According to transition-state theory on ωB97M-V//r2SCAN+rVV10, the reaction O-H* + Hf(MeCp)2Me(OMe) → O-Hf(MeCp)2(OMe)* + CH4 (Hf(MeCp)2Me(OMe) = methoxo(methyl)bis(methylcyclopentadienyl)hafnium) at a full inhibitor layer of ethanol (bound by EtOH + OH* → C2H5O* + H2O; 5.9 per nm²) on amorphous HfO₂ with 6.7 OH per 100 Å² of surface (1.19 nm² periodic slab, gas held at 10 Pa) (remark: not checked against measurements; a higher saddle may lie on the way; a surface atom is drawn up, over an unknown barrier; an unconfirmed saddle; one patch of a glass that a learned potential made; with estimated vibrations) has a log10 of the site-normalized net reaction rate in s⁻¹ at 150 °C, with competing channels neglected of -35.2, a log10 of the site-normalized net reaction rate in s⁻¹ at 250 °C, with competing channels neglected of -29.4 and a log10 of the site-normalized net reaction rate in s⁻¹ at 350 °C, with competing channels neglected of -25.5. According to transition-state theory on r2SCAN+rVV10, the reaction Hf(MeCp)2Me2 → Hf(MeCp)Me2* + MeCp* (Hf(MeCp)2Me2 = dimethylbis(methylcyclopentadienyl)hafnium) at a full inhibitor layer of aniline (bound by aniline → C6H6N* + ½ H2; 2.7 per nm²) on bare W(110) slab (1.48 nm² periodic slab, gas held at 10 Pa) (remark: not checked against measurements; from a constrained structure, not a true saddle; the final products' energy is unknown; the inhibitors move aside, over an unknown barrier; with estimated vibrations) has a log10 of the site-normalized net reaction rate in s⁻¹ at 150 °C, with competing channels neglected of -60.0, a log10 of the site-normalized net reaction rate in s⁻¹ at 250 °C, with competing channels neglected of -49.2 and a log10 of the site-normalized net reaction rate in s⁻¹ at 350 °C, with competing channels neglected of -41.8. According to transition-state theory on r2SCAN+rVV10, the reaction [C6H6N]* + Ru(acac)2(CO)2 → [C6H6N]Ru(acac)2(CO)* + CO (Ru(acac)2(CO)2 = bis(acetylacetonato)dicarbonylruthenium) at a full inhibitor layer of aniline (bound by aniline → C6H6N* + ½ H2; 4.5 per nm²) on TiN(100) (clean surface) (1.78 nm² periodic slab, gas held at 10 Pa) (remark: not checked against measurements; from a constrained structure, not a true saddle; the final products' energy is unknown; with estimated vibrations) has a log10 of the site-normalized net reaction rate in s⁻¹ at 150 °C, with competing channels neglected of -68.7, a log10 of the site-normalized net reaction rate in s⁻¹ at 250 °C, with competing channels neglected of -56.6 and a log10 of the site-normalized net reaction rate in s⁻¹ at 350 °C, with competing channels neglected of -48.3. At the transition-state theory on r2SCAN+rVV10 level, the reaction Ru(EtCp)2 → C14H17Ru* + H* (by C-H scission; Ru(EtCp)2 = bis(ethylcyclopentadienyl)ruthenium) at a full inhibitor layer of (dimethylamino)trimethylsilane (bound by SiMe3(NMe2) → SiC5H14N* + ½ H2; 1.9 per nm²), less one molecule per cell, on bare Cu(110) slab (1.08 nm² periodic slab, gas held at 10 Pa) (remark: not checked against measurements; assumes that the H is carried off; with estimated vibrations) shows a log10 of the site-normalized net reaction rate in s⁻¹ at 150 °C, with competing channels neglected of -0.7, a log10 of the site-normalized net reaction rate in s⁻¹ at 250 °C, with competing channels neglected of 1.8 and a log10 of the site-normalized net reaction rate in s⁻¹ at 350 °C, with competing channels neglected of 2.2. According to transition-state theory on ωB97M-V//r2SCAN+rVV10, the reaction Co(C5H5)* + H2 → CoH(C5H5)* + H* (with that H on an atom that held the fragment) on methylated amorphous SiO2 (a model of SiOCH), with 2.8 Si-CH3 and 1.4 OH per nm², carrying the product of O-H* + CoCp2 → O-Co(C5H5)* + CpH (1.45 nm² periodic slab, gas held at 10 Pa) (remark: not checked against measurements; a spin crossing wasn't calculated; one patch of a glass that a learned potential made; the precursor's own reaction is doubtful; the product can fall back, so it assumes a further step that takes 1 s; the slab may have a lower form; with estimated vibrations) has a log10 of the site-normalized net reaction rate in s⁻¹ at 150 °C, with competing channels neglected of -19.4, a log10 of the site-normalized net reaction rate in s⁻¹ at 250 °C, with competing channels neglected of -18.0, a log10 of the site-normalized net reaction rate in s⁻¹ at 350 °C, with competing channels neglected of -17.0 and a log10 of the site-normalized net reaction rate in s⁻¹ at 450 °C, with competing channels neglected of -16.3. At the transition-state theory on rev-vdW-DF2//r2SCAN+rVV10 level, the reaction Hf(NMe2)4 → Hf(NMe2)3* + NMe2* (Hf(NMe2)4 = tetrakis(dimethylamido)hafnium) at a full inhibitor layer of p-toluidine (bound by toluidine → C7H8N* + ½ H2; 1.9 per nm²) on bare Ru(0001) slab (1.57 nm² periodic slab, gas held at 10 Pa) (remark: not checked against measurements; from a constrained structure, not a true saddle; the inhibitors move aside, over an unknown barrier; the product can fall back, so it assumes a further step that takes 1 s; with estimated vibrations) shows a log10 of the site-normalized net reaction rate in s⁻¹ at 150 °C, with competing channels neglected of -21.9, a log10 of the site-normalized net reaction rate in s⁻¹ at 250 °C, with competing channels neglected of -21.5 and a log10 of the site-normalized net reaction rate in s⁻¹ at 350 °C, with competing channels neglected of -21.2.